Crystal & Case & Method & Remark & Segregation energy ΔE_seg from a bulk Mo substitutional site (negative if bound) [eV] \\
\hline
bcc Mo Σ3 (111)[1-10] symmetric tilt grain boundary containing Mg solute & solute on the Mo site 1.9 Å away from the interface plane, boundary area of 0.69 nm² per solute atom & r²SCAN & this method missed its lab check & -0.24 \\
In segregated to the coincidence interface between Mo(110) and Si-terminated 3C-SiC(111) & on the most loosely packed Mo site, 0.84 nm²/solute, 6:5 matched surface cells, rotated 19.5°, SiC strained by 2.3%/0.2% & r²SCAN & not checked against measurements; an idealized interface, with no sites tried inside the SiC & -0.05 \\
palladium segregated at the Mo(110)∥Ru(0001) coincidence interface & solute at the most open Mo position (substitutional), 1.05 nm² per solute, 15:16 matched surface cells, 24.7° in-plane twist, 3% and 0.9% strain on Ru & r²SCAN & not checked against measurements; an idealized interface, with no sites tried inside the Ru & -0.62 \\